Calculated properties

Calculations on the aqueous equilibrium [Ce(H2O)9]⁴⁺ + C3H2O4²⁻ ⇌ [Ce(C3H3O4)(OH)(H2O)6]²⁺ + 2 H2O (ligand, in any protonation state: malonate) with ωB97M-V/SMD//B3LYP-D4 with no outer waters (remark: this method missed its lab check; the method's mean absolute error on like measurements is 8.1 log units) yield a log₁₀ K<sub>bind</sub> (25 °C) of 27.9 and a standard Gibbs free energy of reaction at 25 °C of -159.1 kJ mol⁻¹.
Calculations on the substitution of Cl⁻ for H₂O in [PtCl(H₂O)₃]⁺ to form [PtCl₂(H₂O)₂] in aqueous solution with DLPNO-CCSD(T)/CBS//B3LYP-D4 plus ωB97M-V/SMD solvation with no outer waters (remark: the same calculation in ωB97M-V/SMD missed its lab check; the method's mean absolute error on like measurements is 9.5 log units) yield a log₁₀ K<sub>bind</sub> (25 °C) of 16.6.